Simulation summary

amorphous-phase InGaZnO4, Ga atom (neighbours O at 1.83, 1.84 and 1.84 Å; H at 1.71 Å; nearest metal Ga at 3.06 Å; 1.71 Å from the defect) at an O vacancy holding two H (charge +2; as one H on metal and a hydroxyl; the missing O was bonded to 2 Ga and 1 Zn; nearest metals Ga at 1.8 Å, Ga at 1.9 Å, Zn at 2.5 Å, Zn at 3.9 Å and Ga at 3.9 Å) by HSE06 ΔSCF on r2SCAN geometries (remark: not checked against measurements; a learned potential made the glass; without the cell's charged background, about 0.2 eV higher per unit of positive charge) → Ga 2p chemical shift in binding energy, referenced to the average of all Ga sites in the defect-free film 0.76 eV
δ-Ni5Ga3, r2SCAN structure, axes c < a < b by DFT (r2SCAN) → G/A (ballistic) across (001) 0.589 ×10¹⁵ S/m², G/A (ballistic) across (100) 0.646 ×10¹⁵ S/m², G/A (ballistic) across (010) 0.484 ×10¹⁵ S/m², G/A (ballistic) across (110) 0.571 ×10¹⁵ S/m², G/A (ballistic) across (101) 0.594 ×10¹⁵ S/m², G/A (ballistic) across (011) 0.580 ×10¹⁵ S/m²
isolated Zn⁰–Xe⁰ atom pair, lowest electronic state found, the interaction energy over the bare nuclei's repulsion by scalar-relativistic r2SCAN (remark: not checked against measurements) → screening function φ(3.5 Å) 8.55e-06, screening function φ(3.75 Å) 3.24e-06
aqueous conversion of [FeF2(OH)(H2O)3] (distorted octahedral, sextet) to [FeF2(OH)(H2O)2] (trigonal bipyramidal, sextet), balanced by liquid water by r2SCAN-D4/SMD//B3LYP-D4 with no outer waters (remark: not checked against measurements) → standard ΔG at 25 °C -0.2 kJ/mol
β-Si3N4 (P63/m), In on Si's site, charge -1, no free-carrier scattering, averaged over directions by HSE06 (partly with r2SCAN force constants) + T-matrix and Boltzmann transport (remark: the same calculation in r2SCAN missed its lab check on dopants that give free carriers; the defect's scattering is probably a little low; may not be converged in the phonon mesh; rough, as it's largely extrapolated to long waves; this method makes the pure crystal's conductivity far too high) → lattice thermal conductivity (LTC) with 1 × 10^21 defects/cm^3 at T = 300 K 21.5 W m-1 K-1
ZrO2, tetragonal, S.G. P42/nmc, cation sites 6.25% Sc and 6.25% Ta, stress-free, one quasi-random Zr28Sc2Ta2O64 cell by hybrid DFT (HSE06) (remark: not checked against measurements) → theoretical band gap (counting any defect levels) 5.58 eV
Fe substituting for Se in free-standing monolayer 2H-MoSe2 by hybrid DFT (HSE06) (remark: such sites, shapes and spins missed their lab check) → total spin moment, charge state +1 3 μ_B, shortest Fe–Mo interatomic distance at charge +1 2.62 Å, Bader charge on Fe (q = +1) 0.44 e, shortest Fe–Mo interatomic distance at charge 0 2.60 Å, Bader charge on Fe (q = 0) 0.44 e, total spin moment, charge state -1 5 μ_B
bond scission of adsorbed CHF2 that gives CF2* and H* on rhodium (111) by optB88-vdW//rev-vdW-DF2 (remark: not checked against measurements) → Δ_rE for separately adsorbed species -0.27 eV
2H-aluminium nitride, arsenic substituting for nitrogen (As_N), charge +1, spin 1/2, about C3v symmetry, nucleus: Al with 3 N at 1.85 to 1.88 Å and 1 As at 2.27 Å, 2.27 Å from the atom with the most spin, mean of 3 alike by PBEsol on HSE06 geometries → e²qQ/h of ²⁷Al 6.28 MHz, atomic spin population (Voronoi partitioning) 0.014 electrons
rock-salt GaN co-doped with 25 at.% Mg and 25 at.% Ti (cation basis), stress-free, one quasi-random Ga24Mg12Ti12N48 cell by DFT-PBEsol (remark: the same calculation in HSE06 missed its lab check) → theoretical band gap (counting any defect levels) 1.14 eV
OH-terminated m-HfO2(-111) (terminal OH: 2.3 nm⁻², bridging OH: 2.3 nm⁻²), surface O atom (bonded to Hf, and to Hf of the adsorbate; level with the adsorbate-free surface's top heavy atom) beside the adsorbed product of the step O-H* + O-Hf(NEtMe)3* → (O)2Hf(NEtMe)2* + HNEtMe (earlier: Hf(NEtMe)4 binds at O-H and loses NEtMe as HNEtMe), coverage 0.76 per nm² by r2SCAN on r2SCAN+rVV10 geometries (remark: the product may have lower forms) → ground-state q_Bader(O) -1.21 e, q_Bader(O) with the core hole (hole charge included) -0.73 e
L12 ScPd3 (Pm-3m), (001) top surface, current along [100], single crystal with fully diffuse surfaces by r2SCAN + a Boltzmann size-effect model (remark: not checked against measurements; its bulk resistivity comes from a calculation that missed its lab check) → thin-film resistivity at 295 K and 5 nm thickness 19.4 μΩ cm, thin-film resistivity at 295 K and 10 nm thickness 15.2 μΩ cm, thin-film resistivity at 295 K and 20 nm thickness 13.0 μΩ cm